Computed values

Crystal, Symmetry, Functional, Result, measured
GeInO3, "C2/c, monoclinic", DFT (r2SCAN), calculated volume deformation potential of the minimum direct band gap -1.42 eV; inverse volume compressibility 97.3 GPa, -
ZrSnS3, Pnma, r²SCAN+rVV10, calculated volume deformation potential of the minimum direct band gap 3.18 eV; inverse volume compressibility 30.3 GPa, -
InPS4, "C2/m, monoclinic", r²SCAN+rVV10, calculated volume deformation potential of the minimum direct band gap -2.10 eV; inverse volume compressibility 22.6 GPa, -
CoMnO12V4, "P1, triclinic", r²SCAN+U, calculated volume deformation potential of the minimum direct band gap 4.93 eV; volume scaling exponent of the magnetic moment -0.08; inverse volume compressibility 58.0 GPa, -
Fe2PdO5, C2/c, r²SCAN+U, calculated volume deformation potential of the minimum direct band gap -2.23 eV; volume scaling exponent of the magnetic moment 0.12; inverse volume compressibility 197 GPa, -
FeKNa2O3, "Pnma, orthorhombic", r²SCAN+U, calculated volume deformation potential of the minimum direct band gap -2.34 eV; volume scaling exponent of the magnetic moment 0.08; inverse volume compressibility 60.3 GPa, -
AlGaMgSe3Te, "P1, triclinic", r²SCAN+rVV10, calculated volume deformation potential of the minimum direct band gap -3.11 eV; inverse volume compressibility 37.9 GPa, -
BaSe4SiSn, "P2_1/m, monoclinic", r²SCAN+rVV10, calculated volume deformation potential of the minimum direct band gap 2.33 eV; inverse volume compressibility 23.7 GPa, -
HgP2, R3m, r²SCAN+rVV10, calculated volume deformation potential of the minimum direct band gap 0.91 eV; inverse volume compressibility 27.8 GPa, -
AsO4Zr, "Cm, monoclinic", DFT (r2SCAN), calculated volume deformation potential of the minimum direct band gap -1.61 eV; inverse volume compressibility 63.7 GPa, -
zinc tellurite, "Pbca, orthorhombic", DFT (r2SCAN), calculated volume deformation potential of the minimum direct band gap 1.11 eV; inverse volume compressibility 50.6 GPa, -
In3O12Sb5, "I-43m, cubic", DFT (r2SCAN), calculated volume deformation potential of the minimum direct band gap -6.75 eV; inverse volume compressibility 80.6 GPa, -
Ba3BiFe2O8, "P-3m1, trigonal", r²SCAN+U, calculated volume deformation potential of the minimum direct band gap -2.14 eV; volume scaling exponent of the magnetic moment 0.03; inverse volume compressibility 85.0 GPa, -
BaBi2Mg2, "P-3m1, trigonal", r²SCAN+rVV10, calculated volume deformation potential of the minimum direct band gap -3.87 eV; inverse volume compressibility 36.8 GPa, -
moly disulfide, "P-6m2, hexagonal", r²SCAN+rVV10, calculated volume deformation potential of the minimum direct band gap -0.63 eV; inverse volume compressibility 36.1 GPa, MoS2 (P63/mmc): bulk modulus = 53.4 GPa
Ag2Cr2O7, P-1, DFT (r2SCAN), calculated volume deformation potential of the minimum direct band gap 1.60 eV; inverse volume compressibility 36.6 GPa, -
MoTe6W2, "P3m1, trigonal", r²SCAN+rVV10, calculated volume deformation potential of the minimum direct band gap -1.05 eV; inverse volume compressibility 29.6 GPa, -
Ba6PtS5, "C2/m, monoclinic", r²SCAN+rVV10, calculated volume deformation potential of the minimum direct band gap 0.80 eV; inverse volume compressibility 45.9 GPa, -
ferrous aluminate, "I4_1/amd, tetragonal", r²SCAN+U, calculated volume deformation potential of the minimum direct band gap 0.93 eV; volume scaling exponent of the magnetic moment 0.03; inverse volume compressibility 206 GPa, FeAl2O4 (hercynite spinel): bulk modulus = 210.3 GPa (adiabatic)
scandium sesquioxide, "R-3, rhombohedral", DFT (r2SCAN), calculated volume deformation potential of the minimum direct band gap -2.70 eV; inverse volume compressibility 147 GPa, Sc2O3 (Ia-3): bulk modulus = 154 GPa
manganese bismuth telluride, "C2/m, monoclinic", r²SCAN+rVV10, calculated volume deformation potential of the minimum direct band gap 1.53 eV; volume scaling exponent of the magnetic moment 0.08; inverse volume compressibility 30.5 GPa, -
lanthanum orthotantalate, "C2/c, monoclinic", DFT (r2SCAN), calculated volume deformation potential of the minimum direct band gap 1.11 eV; inverse volume compressibility 133 GPa, -
Ag6As2O13V2, "C2/c, monoclinic", DFT (r2SCAN), calculated volume deformation potential of the minimum direct band gap -0.32 eV; inverse volume compressibility 75.9 GPa, -
BH12N4Na, "Cc, monoclinic", DFT (r2SCAN), calculated volume deformation potential of the minimum direct band gap -0.25 eV; inverse volume compressibility 13.1 GPa, -
LaSc(AsO4)2, P-3m1, DFT (r2SCAN), calculated volume deformation potential of the minimum direct band gap -5.28 eV; inverse volume compressibility 106 GPa, -
AsP2O7, P1, DFT (r2SCAN), calculated volume deformation potential of the minimum direct band gap -1.80 eV; inverse volume compressibility 46.2 GPa, -
B2CsNbO6, "Pmn2_1, orthorhombic", DFT (r2SCAN), calculated volume deformation potential of the minimum direct band gap 3.39 eV; inverse volume compressibility 54.7 GPa, -
SrVO3, P4/mbm, r²SCAN+U, calculated volume deformation potential of the minimum direct band gap 4.15 eV; volume scaling exponent of the magnetic moment 0.78; inverse volume compressibility 178 GPa, -
AgAs2NbO8, "P-3m1, trigonal", DFT (r2SCAN), calculated volume deformation potential of the minimum direct band gap 2.05 eV; inverse volume compressibility 61.3 GPa, -
Li2SeO4·H2O, P21, DFT (r2SCAN), calculated volume deformation potential of the minimum direct band gap -2.18 eV; inverse volume compressibility 22.0 GPa, -
O8Pb3Sr2, "C2/m, monoclinic", DFT (r2SCAN), calculated volume deformation potential of the minimum direct band gap -3.20 eV; inverse volume compressibility 92.8 GPa, -
Au3NbTe4, "P-43m, cubic", r²SCAN+rVV10, calculated volume deformation potential of the minimum direct band gap 0.14 eV; inverse volume compressibility 33.5 GPa, -